Calculated properties

| Formula | Case | Method | Remark | Ground-state QTAIM charge of Ru [e] | Bader charge on Ru in the core-hole state, including the charge of the hole [e] |
|---|---|---|---|---|---|
| clean Ru(0001) | surface Ru atom (bonded to 9 Ru, and to 2 C of the adsorbate; 0.1 Å above the adsorbate-free surface's top heavy atom) beside intact adsorbed Ru(acac)3, coverage 0.63 per nm² | r²SCAN on r²SCAN+rVV10 geometries | partly dissociated, with a bond stretched by over 18% | 0.08 | -0.22 |